Simulation summary

formula; symmetry; functional; result
Ca3Rh8B6; Fmmm; r2SCAN meta-GGA; "elastic stiffness C44 87.1 GPa; elastic stiffness C55 89.3 GPa; elastic stiffness C66 85.5 GPa"
ScSbTe3; Pnma; r²SCAN+rVV10; "elastic stiffness C44 12.7 GPa; elastic stiffness C55 12.7 GPa; elastic stiffness C66 25.3 GPa"
RhGeTe; P21/c; r2SCAN meta-GGA; "elastic stiffness C44 67.4 GPa; elastic stiffness C55 64.0 GPa; elastic stiffness C66 89.2 GPa; elastic stiffness C15 7.7 GPa; elastic stiffness C25 -13.9 GPa; elastic stiffness C35 -25.0 GPa"
Zr4GeC3; P63/mmc; r2SCAN meta-GGA; "elastic stiffness C11 358 GPa; elastic stiffness C12 96.1 GPa; elastic stiffness C13 103 GPa; elastic stiffness C33 323 GPa; elastic stiffness C44 133 GPa"
Cu3CrTe2S2; Cmm2; r2SCAN meta-GGA; "elastic stiffness C44 17.0 GPa; elastic stiffness C55 16.7 GPa; elastic stiffness C66 21.1 GPa"
YNi4Au8; I4/mmm; r2SCAN meta-GGA; "elastic stiffness C11 239 GPa; elastic stiffness C12 99.5 GPa; elastic stiffness C13 104 GPa; elastic stiffness C33 188 GPa; elastic stiffness C44 33.5 GPa; elastic stiffness C66 33.5 GPa"
Sr3Sn2As4; P21/c; r²SCAN+rVV10; "elastic stiffness C44 37.1 GPa; elastic stiffness C55 36.1 GPa; elastic stiffness C66 28.4 GPa; elastic stiffness C15 -11.7 GPa; elastic stiffness C25 8.7 GPa; elastic stiffness C35 -0.5 GPa"
Mn2Ni; I41/amd; r2SCAN meta-GGA; "elastic stiffness C11 165 GPa; elastic stiffness C12 114 GPa; elastic stiffness C13 88.1 GPa; elastic stiffness C33 177 GPa; elastic stiffness C44 107 GPa; elastic stiffness C66 118 GPa"